Computed values

Compound, System, Theory, Remark, Result
pristine Cu(111), "tricarbonyl(trimethylenemethane)ruthenium adsorbed on a full inhibitor layer of butyl(dimethylamino)dimethylsilane (bound by SiMe2(nBu)(NMe2) → SiC8H20N* + ½ H2; 1.3 per nm²), supercell area 1.48 nm², p_gas = 10 Pa", transition-state theory on rev-vdW-DF2//r2SCAN+rVV10, not checked against measurements; with estimated vibrations, "log10 of the equilibrium fractional coverage by the intact molecule, ignoring reactions (250 °C) -8.9"
amorphous Al2O3 with 7.2 OH per nm², "reaction acetone → acetone* (bound by its C and its O, with one of the surface's OH pulled off it and onto the C in the product's settled form), 1.11 nm² cell, gas at 10 Pa", transition-state theory on r2SCAN+rVV10, this method missed its lab check on sticking probabilities; a lower path may exist; includes a surface proton's move; one patch of a glass that a learned potential made; the slab has a lower form, "Arrhenius activation energy of the reaction from the adsorbed state (250 °C) 1.08 eV; log10 of the prefactor of the reaction from the adsorbed state in s⁻¹ (250 °C) 12.0; log10 of the rate constant of the reaction from the adsorbed state in s⁻¹ (250 °C) 1.6; log10 of the forward rate per site in s⁻¹, ignoring the reverse reaction (250 °C) -1.7"
"amorphous WO3 with 4.1 OH per nm² (a model of tungsten's native oxide), carrying the product of O-H* + Ru(dmbd)(CO)3 → O-Ru(CO)3(dmbd·H)*", "H2 adsorbed, simulation cell cross-section 1.46 nm²", transition-state theory on rev-vdW-DF2//r2SCAN+rVV10, not checked against measurements; one patch of a glass that a learned potential made, Arrhenius activation energy of molecular desorption (250 °C) 0.03 eV; log10 of the rate constant of molecular desorption in s⁻¹ (150 °C) 12.8; log10 of the rate constant of molecular desorption in s⁻¹ (250 °C) 12.9; log10 of the rate constant of molecular desorption in s⁻¹ (350 °C) 12.9; log10 of the rate constant of molecular desorption in s⁻¹ (450 °C) 12.9
rutile SnO2(110) terminated by 4.7 terminal and 4.7 bridging OH groups per nm², "bis(ethylcyclopentadienyl)ruthenium adsorbed, supercell area 1.29 nm², p_gas = 10 Pa", transition-state theory on optB88-vdW//r2SCAN+rVV10, not checked against measurements; an electron probably moves on adsorption; sensitive to the slab's thickness, "log10 of the equilibrium fractional coverage by the intact molecule, ignoring reactions (250 °C) -2.9"